| formula | space group | case | functional | remark | ²⁹Si isotropic hf coupling (A$_{xx}$ + A$_{yy}$ + A$_{zz}$)/3 [MHz] | ²⁹Si dipolar hyperfine coupling T (A∥ = a$_{iso}$ + 2T) [MHz] |
|---|---|---|---|---|---|---|
| diamond cubic Si | Fd-3m | Zn on Si's site next to interstitial Co, charge 0, spin 1/2, about Cs symmetry, nucleus: Si with 3 Si at 2.33 to 2.35 Å, 1 Co at 2.59 Å and 1 Zn at 2.60 Å, 2.59 Å from the atom with the most spin | DD-PBE0 on HSE06 geometries | the ground state is unsure; may be spin-contaminated; the isotropic part lacks core polarization | 25.5 | 20.2 |
| 4H-SiC | P63mc | C on Si's site next to vanadium (V, which isn't a vacancy) on Si's site, 4H polytype, charge 0, spin 1/2, on the quasi-cubic site of Si and the quasi-cubic site of Si, about C1 symmetry, nucleus: Si with 4 C at 1.87 to 1.89 Å, 3.06 Å from the atom with the most spin | PBEsol on HSE06 geometries | the isotropic part lacks core polarization | -46.1 | -1.93 |